Computed values

crystal	case	functional	remark	closest approach of the molecule's Ru to any surface N atom [Å]	closest approach of the molecule's H to any surface Ti atom [Å]	closest approach of the molecule's C to any surface Ti atom [Å]	maximum Ru-C bond elongation upon adsorption [%]	total Bader charge of the adsorbed molecule [e]
clean TiN(100)	(1,3-cyclohexadiene)(p-cymene)ruthenium adsorbed, lateral cell area: 1.16 nm²	r²SCAN+rVV10	crowded by its periodic images; the adsorbed molecule has a nearly broken bond	2.08	1.96	2.55	77	-0.70